DFT results

DFT-PBEsol run on Ni [Fm-3m], in shear on (110) along [001], other stresses relaxed finished: strain perpendicular to the slip plane at a shear strain of 1.4% = 0.0 %, strain perpendicular to the slip plane at a shear strain of 3.5% = 0.0 %, strain perpendicular to the slip plane at a shear strain of 7% = 0.0 %, strain perpendicular to the slip plane at a shear strain of 10.5% = 0.0 %, strain perpendicular to the slip plane at a shear strain of 14% = 0.0 %
DFT-r2SCAN run on TiB2 [P6/mmm], AlB2-type structure, in shear on (10-10) along [-12-10], other stresses relaxed finished: strain perpendicular to the slip plane at a shear strain of 21% = 2.2 %, strain perpendicular to the slip plane at a shear strain of 24.5% = 3.0 %, strain perpendicular to the slip plane at a shear strain of 28% = 4.0 %, strain perpendicular to the slip plane at a shear strain of 29.8% = 4.7 %, strain perpendicular to the slip plane at a shear strain of 30.6% = 5.1 %, strain perpendicular to the slip plane at a shear strain of 31.5% = 5.6 %
DFT-r2SCAN run on NTa [P-6m2, No. 187], WC-type structure, in shear on (11-20) along [0001], other stresses relaxed (remark: past the first instability in r2SCAN) finished: strain perpendicular to the slip plane at a shear strain of 17.5% = 2.3 %, strain perpendicular to the slip plane at a shear strain of 21% = 3.2 %, strain perpendicular to the slip plane at a shear strain of 24.5% = 4.3 %, strain perpendicular to the slip plane at a shear strain of 28% = 5.5 %
DFT-r2SCAN run on Hf [P63/mmc, No. 194], in shear on (0001) along [2-1-10], other stresses relaxed finished: strain perpendicular to the slip plane at a shear strain of 19.2% = 1.3 %, strain perpendicular to the slip plane at a shear strain of 21% = 1.3 %
DFT-r2SCAN run on GaSb [F-43m, No. 216], in shear on (110) along [1-10], other stresses relaxed finished: strain perpendicular to the slip plane at a shear strain of 1.4% = 0.0 %, strain perpendicular to the slip plane at a shear strain of 3.5% = -0.1 %, strain perpendicular to the slip plane at a shear strain of 7% = -0.2 %, strain perpendicular to the slip plane at a shear strain of 10.5% = -0.5 %, strain perpendicular to the slip plane at a shear strain of 14% = -0.9 %, strain perpendicular to the slip plane at a shear strain of 17.5% = -1.5 %
DFT-r2SCAN run on NZr [Fm-3m, No. 225], in shear on (110) along [1-10], other stresses relaxed (remark: past the first instability in r2SCAN) finished: strain perpendicular to the slip plane at a shear strain of 14% = 3.2 %, strain perpendicular to the slip plane at a shear strain of 17.5% = 5.2 %, strain perpendicular to the slip plane at a shear strain of 18.8% = 5.9 %, strain perpendicular to the slip plane at a shear strain of 21% = 7.2 %, strain perpendicular to the slip plane at a shear strain of 24.5% = 9.2 %
DFT-r2SCAN run on AlTi [P4/mmm, No. 123], L10 structure, in shear on (111) along [11-2], other stresses relaxed (remark: run without spin, though a magnetic state lies lower at the highest stress) finished: strain perpendicular to the slip plane at a shear strain of 1.4% = 0.1 %, strain perpendicular to the slip plane at a shear strain of 3.5% = 0.2 %, strain perpendicular to the slip plane at a shear strain of 7% = 0.4 %, strain perpendicular to the slip plane at a shear strain of 10.5% = 0.6 %
DFT-r2SCAN run on O2Ti [I41/amd, No. 141], anatase structure, in shear on (001) along [010], other stresses relaxed (remark: past the first instability in r2SCAN) finished: strain perpendicular to the slip plane at a shear strain of 21% = 5.7 %, strain perpendicular to the slip plane at a shear strain of 24.5% = 7.0 %, strain perpendicular to the slip plane at a shear strain of 26.2% = 7.8 %, strain perpendicular to the slip plane at a shear strain of 28% = 8.8 %